Crystal & Case & Functional & Work function [eV] \\
\hline
MoNi & (110) slab, t$_{film}$ ≈ 11 Å, surface ∥ parent {100}_cubic, outermost Ni → Co & PBEsol & 4.48 \\